{"compound": "monoclinic ordered CaSiSe1.5Te1.5", "space_group": "Cm, #8", "method": "PBEsol", "⟨dNN⟩ (Si site, 6-fold coordination) [Å]": 2.804}